Computed values

crystal	space group	system	method	remark	ΔE$_f$ [eV]
ordered Hf$_{0.5}$Ti$_{2.5}$VN$_2$	No. 6	Va$_{Ti}^{0}$ center (site 3 of 5), 36-atom cell, from the pure elements	GGA-PBEsol	-	4.0
Ti$_2$Ta$_2$Co	No. 139	Ti$_{Co}^{0}$ center, 25-atom cell, from the pure elements	PET-OMat-S (machine-learned potential)	doubtful: it relaxed to a cell whose proportions differ from the given one's by over 8%	1.5
CsRb2Ag3As2	R-3m	neutral Rb-on-Cs antisite, 32-atom cell, from the pure elements	LDA	doubtful: it includes the strain energy of another functional's geometry	0.3
NpB2C	R-3m	neutral C-on-B antisite, 24-atom cell, from the pure elements	PET-OMat-S (machine-learned potential)	-	0.9
ordered Ge$_{0.6875}$Si$_{0.3125}$	No. 156	v$_{Ge}^{0}$ center (site 2 of 11), 48-atom cell, Si-rich	r²SCAN	-	2.9
LaCu$_2$Sb$_2$S$_2$O$_4$	No. 139	v$_{Cu}^{0}$ center, 44-atom cell, from the pure elements	r²SCAN	doubtful: it includes the strain energy of another functional's geometry	1.0
SrZrPd2	P4/mmm	neutral Sr vacancy, 32-atom cell, from the pure elements	HSE	doubtful: it includes the strain energy of another functional's geometry	0.7
Ca$_2$Mg$_5$As$_3$N$_2$	No. 139	v$_{Ca}^{0}$ center, 24-atom cell, from the pure elements	HSE	doubtful: it includes the strain energy of another functional's geometry	5.4
La$_2$PdZn$_4$Ga$_3$	No. 115	Pd$_{Zn}^{0}$ center (site 3 of 3), 30-atom cell, from the pure elements	r²SCAN+SOC	-	-0.3
gersdorffite-P213 (NiAsS)	-	Ni$_{As}^{0}$ center, 24-atom cell, from the pure elements	MACE-MPA-0 (machine-learned potential)	-	1.7
Ba$_2$CaPt$_7$B$_2$	No. 12	Pt$_{i}^{0}$ center, 36-atom cell, from the pure elements	GGA-PBEsol	-	4.0
ordered Hf$_{0.25}$Zr$_{0.75}$P	No. 221	v$_{Zr}^{0}$ center, 32-atom cell, from the pure elements	HSE	doubtful: it includes the strain energy of another functional's geometry	3.0